## Ag3PS4 (I-42m)
PET-OMat-S (machine-learned potential) results
ΔHf: -0.19 eV/atom

## Pb4Hf3O10 (lead hafnium oxide) (I4/mmm)
LDA results
remark: doubtful: it includes the strain energy of another functional's geometry
ΔHf: -2.72 eV/atom

## LaRuCrSi2 (lanthanum ruthenium chromium silicide) (I-4m2)
PBEsol results
ΔHf: -0.63 eV/atom

## Mg2ZnP2 (Ibam)
vdW-DF2 results
remark: doubtful: it includes the strain energy of another functional's geometry
ΔHf: -0.46 eV/atom

## Mn6S3SeTe2 (Cm)
r2SCAN results
remark: doubtful: it includes the strain energy of another functional's geometry
ΔHf: -0.80 eV/atom

## Ta-Mo-Ir-Co compound TaMoIr2Co4 (Amm2)
HSE06 results
remark: doubtful: the cell isn't fully relaxed
ΔHf: -0.26 eV/atom

## Rh-Mn-Cu-Ga compound Rh6MnCuGa8 (I4/mmm)
N12 results
remark: doubtful: it includes the strain energy of another functional's geometry
ΔHf: -0.65 eV/atom

## LaIBr (P2_1/m)
rev-vdW-DF2 results
ΔHf: -1.89 eV/atom

## USn2 (Cmmm)
PET-OMat-S (machine-learned potential) results
ΔHf: -0.11 eV/atom

## RbKCdO2 (rubidium potassium cadmium oxide) (I4mm)
MACE-MPA-0+D3(BJ) (machine-learned potential) results
ΔHf: -1.22 eV/atom

## TiNiSi3 (titanium nickel silicide) (Cmmm)
HSE06 results
ΔHf: -0.44 eV/atom

## AgAu2Sn (Cmc21)
PBEsol results
ΔHf: -0.04 eV/atom

## GaScAl2N4 (gallium scandium aluminum nitride) (I-4m2)
PET-OMAD-S (machine-learned potential) results
ΔHf: -1.17 eV/atom

## HgCdSTe (R3m)
PBEsol results
ΔHf: -0.28 eV/atom

## Ir3Pt4Cu (P4/mmm)
HSE06 results
ΔHf: 0.06 eV/atom

## InGa3AsBi3 (Amm2)
PBEsol results
ΔHf: 0.00 eV/atom